compound	symmetry	case	functional	surface energy [J/m²]
murashkoite (iron monophosphide)	-	(011) facet, P termination above Fe	DFT-r2SCAN	1.70
BaPtCd2 (010) surface	Cmcm, #63	Ba termination above 2 Cd	DFT-r2SCAN	0.60
Ag2HgSiSe2S2	C2	(100) surface, ending in half a plane of Ag over Se	DFT-r2SCAN	0.26
Sc4Te4Se (31-2) surface	C2/m, #12	Sc termination above Sc2Te4Se	r2SCAN+rVV10	0.53